First-principles data

cubic Mo [No. 229], Al impurity on the (110) surface, (5 4 -1) vicinal without reconstruction, 11.5 Å wide terraces separated by steps running along [1-11], Al–Al spacing 8.1 Å parallel to the steps by DFT (PBEsol) (remark: not checked against measurements) → terrace-to-step segregation energy (lowest-energy site on each, positive for enrichment at steps) 0.09 eV, change in step energy per unit length on moving Al from the terrace to the step -11 meV/Å, log10 of the step-to-terrace site occupancy ratio (most stable site of each, dilute Boltzmann estimate at 25 °C) 1.5, log10 of the step-to-terrace site occupancy ratio (most stable site of each, dilute Boltzmann estimate at 200 °C) 0.9, log10 of the step-to-terrace site occupancy ratio (most stable site of each, dilute Boltzmann estimate at 400 °C) 0.7